DFT results

We ran DFT-r2SCAN on Y₂Ga₅ in C2/m, #12 and found that its elastic constant (C46) is 5.4 GPa. When DyAlO3 in Pnma is calculated with DFT-r2SCAN, the elastic constant (C11) is 319 GPa, the elastic constant (C12) is 140 GPa, the elastic constant (C13) is 135 GPa, the elastic constant (C22) is 363 GPa, the elastic constant (C23) is 150 GPa and the elastic constant (C33) is 396 GPa. When Ni₁₂ZnB₅ in Immm, #71 is calculated with DFT-r2SCAN, the elastic constant (C44) is 78.1 GPa, the elastic constant (C55) is 119 GPa and the elastic constant (C66) is 109 GPa. We ran DFT-r2SCAN on Y₄Ni₃Pt in Pm, #6 and found that its elastic constant (C11) is 117 GPa, its elastic constant (C12) is 89.3 GPa, its elastic constant (C13) is 58.7 GPa, its elastic constant (C22) is 114 GPa, its elastic constant (C23) is 83.7 GPa and its elastic constant (C33) is 107 GPa. When Ti₂Mn₂Ir₂ZnAl in P-4m2, #115 is calculated with DFT-r2SCAN, the elastic constant (C11) is 307 GPa, the elastic constant (C12) is 50.1 GPa, the elastic constant (C13) is 138 GPa, the elastic constant (C33) is 222 GPa, the elastic constant (C44) is 108 GPa and the elastic constant (C66) is 12.5 GPa. When Mg₂Co₅InB₂ in P4/mbm, #127 is calculated with DFT-r2SCAN, the elastic constant (C11) is 221 GPa, the elastic constant (C12) is 119 GPa, the elastic constant (C13) is 89.5 GPa, the elastic constant (C33) is 250 GPa, the elastic constant (C44) is 115 GPa and the elastic constant (C66) is 64.8 GPa. We ran r²SCAN+rVV10 on Tm₂Te₅O₁₃ in P-1, #2 and found that its elastic constant (C45) is 1.7 GPa, its elastic constant (C46) is 1.2 GPa and its elastic constant (C56) is -4.0 GPa. When Ba₃Au₄Zn₂ in C2/m, #12 is calculated with DFT-r2SCAN, the elastic constant (C46) is 1.7 GPa. When CuAuSe₃S in P2₁/m, #11 is calculated with DFT-r2SCAN, the elastic constant (C44) is 28.0 GPa, the elastic constant (C55) is 23.8 GPa, the elastic constant (C66) is 27.7 GPa, the elastic constant (C15) is 2.0 GPa, the elastic constant (C25) is 0.3 GPa and the elastic constant (C35) is 17.6 GPa. We ran DFT-r2SCAN on Ti₃Al₇ in C2/m, #12 and found that its elastic constant (C46) is -0.7 GPa. When Au₈ZnGa₂ in P-1, #2 is calculated with DFT-r2SCAN, the elastic constant (C44) is 28.1 GPa, the elastic constant (C55) is 30.9 GPa, the elastic constant (C66) is 33.1 GPa, the elastic constant (C14) is -0.3 GPa, the elastic constant (C15) is 4.9 GPa and the elastic constant (C16) is 2.8 GPa. We ran r²SCAN+rVV10 on Ta₂VTe₆ in C2/m, #12 and found that its elastic constant (C11) is 40.3 GPa, its elastic constant (C12) is 13.0 GPa, its elastic constant (C13) is 24.3 GPa, its elastic constant (C22) is 86.2 GPa, its elastic constant (C23) is 14.5 GPa and its elastic constant (C33) is 49.1 GPa.